Simulation summary

Formula	Functional	Remark	k_ex,down per path (T = 25 °C) [s⁻¹]	k_ex,down per path (T = 100 °C) [s⁻¹]	k_ex,down per path (T = 250 °C) [s⁻¹]	k_ex,down per path (T = 400 °C) [s⁻¹]
one Pt adatom at the A step of Ru(0001), the step with a square microfacet	transition-state theory on r²SCAN+rVV10 with PBEsol's prefactor	this method missed its lab check on barriers; the slab's magnetism may be an artefact; the prefactor is assumed, and may be tenfold off	3.4	780	390000	1.2e+07
a single Hf adatom at an A step (with a square microfacet) of Ir(111)	transition-state theory on r²SCAN+rVV10	this method missed its lab check on barriers; the prefactor is assumed, and may be tenfold off	0.58	200	150000	5.8e+06